| Crystal | Space group | Case | Method | Result |
|---|---|---|---|---|
| Li2O | Fm-3m | +1.6% biaxial strain in the (110) plane | r2SCAN-L | energy relative to the unstrained cell 2.841 meV/atom |
| Ta2ZrCN2 | I4mm | - | PET-MAD-S 1.6 (machine-learned potential) | lowest optical phonon at the zone centre (negative if imaginary) 99.37 cm⁻¹ |